r2SCAN+rVV10 gives the reaction HfCl4 → HfCl3* + Cl* (dissociative adsorption) on unpassivated InAs(110) surface (surface supercell of 1.57 nm²) a Bader charge of the reacting In atom at the transition state of 1.02 e, a Bader charge of the reacting As atom at the transition state of -1.05 e, a Bader charge of the reacting Hf atom at the transition state of 2.25 e and a Bader charge of the reacting Cl atom at the transition state of -0.66 e.